First-principles data

MACE-MPA-0 (machine-learned potential) run on Tl2WO4 (space group I-42m) (remark: without LO-TO splitting) finished: top optical phonon = 862 cm⁻¹
r2SCAN+SOC run on D022 Ni3Nb, +1% uniaxial strain along [110] finished: calculated band gap = 0.0 eV
r2SCAN run on AgYTeSe (space group Cmm2, #35) finished: mean electron mass = 0.41 electron masses
HSE06+D3(BJ) run on Ga2Ag2S3Se (space group R3m, #160) finished: calculated band gap = 0.0 eV
r2SCAN+D3(BJ) run on TiPtTe3S (space group P3m1, #156), on the lattice of PtPdTe3S finished: net moment = 0.1 μB per atom
r2SCAN+SOC run on W3Zn2CdGe6 (space group Fmmm) finished: calculated band gap = 0.0 eV
PET-OMat-S (machine-learned potential) run on HfMo5Ga2 (space group P-4m2) finished: volume = 16 Å³ per atom
PBEsol run on BeCa3N2O (space group P4/mmm, #123) finished: calculated smallest direct gap = 1.341 eV
r2SCANh run on AuRbSeTe2 (space group C2/c, #15) finished: calculated band gap = 1.3 eV
PET-MAD-S 1.6 (machine-learned potential) run on CaSr3Br8 (space group I4/mmm, #139), +3% uniaxial strain along [001], other dimensions held finished: lowest optical phonon at the zone centre (negative if imaginary) = -27.71 cm⁻¹
LDA run on Cs2KLuCl6 (space group Fm-3m) finished: mean electronic relative permittivity = 2.701, long-wavelength refractive index (mean over directions) = 1.643, birefringence (extraordinary less ordinary index) = 0.000
r2SCAN run on NiMn2Cr (space group Fm-3m, #225), +2.4% biaxial strain in the (001) plane finished: lowest optical phonon at the zone centre (negative if imaginary) = 148.8 cm⁻¹